Computed values

(Zn, V)-codoped w-AlN with Zn on 25% and V on 12.5% of cation sites, stress-free, one quasi-random Al30Zn12V6N48 cell; r2SCAN+rVV10; density: 4.108 g/cm³
wurtzite AlN doped with 8.33% Gd on the cation sites, (0001) film at +2% biaxial strain, one quasi-random Al44Gd4N48 cell; r2SCAN+rVV10; density: 3.834 g/cm³; effective polar phonon frequency perpendicular to the c axis: 601 cm^-1; effective polar phonon frequency along c: 542 cm^-1
wurtzite Al0.67Sc0.33N doped with 16.7% Gd on the cation sites, stress-free, one quasi-random Al24Sc16Gd8N48 cell; r2SCAN+rVV10; density: 4.497 g/cm³; effective polar phonon frequency perpendicular to the c axis: 546 cm^-1; effective polar phonon frequency along c: 424 cm^-1
Hf0.5Zr0.5O2 with the monoclinic P21/c structure, Ga acceptors on 18.8% of the cation sublattice, O-site vacancies (4.69%) providing charge compensation, stress-free, one quasi-random Hf13Zr13Ga6O61 cell; r2SCAN+rVV10; density: 7.485 g/cm³
wurtzite AlN with In on 8.33% of the cation sites, (0001) film at -3% biaxial strain, one quasi-random Al44In4N48 cell; r2SCAN+rVV10; density: 3.905 g/cm³; effective polar phonon frequency perpendicular to the c axis: 701 cm^-1; effective polar phonon frequency along c: 646 cm^-1
tetragonal (P42/nmc) ZrO2:In with In at a cation-site fraction of 6.25% and compensating V_O at an O-site fraction of 1.56%, stress-free, one quasi-random Zr30In2O63 cell; r2SCAN+rVV10; density: 6.137 g/cm³; effective polar phonon wavenumber: 211 cm^-1
RhSi (rhodium silicide) [Pnma], Si randomly substituted for Rh, 6.0 per 100 lattice sites, or 12% of the Rh sites; DFT (PBEsol) (remark: a cell changed shape, which a film might not allow); density: 7.31 g/cm³; volume change relative to the perfect crystal with the same number of lattice sites (uncertainty at least 0.5 percentage points): 2.7 %
Pca2₁ Hf0.5Zr0.5O2 with 3.12% Be on cation sites, compensated by vacancies on 1.56% of O sites, (111) film at +2% biaxial strain, one quasi-random Zr16Hf15BeO63 cell; r2SCAN+rVV10; density: 7.805 g/cm³; effective polar phonon wavenumber: 281 cm^-1